Calculated properties

Task: estimate the r²SCAN+rVV10 result for AgHg2BSe4 (P1) (no spin).
Answer: average volume per atom 23.5 Å^3/atom

Task: estimate the r²SCAN result for CaY7Bi8 (Fm-3m).
Answer: average volume per atom 31.9 Å^3/atom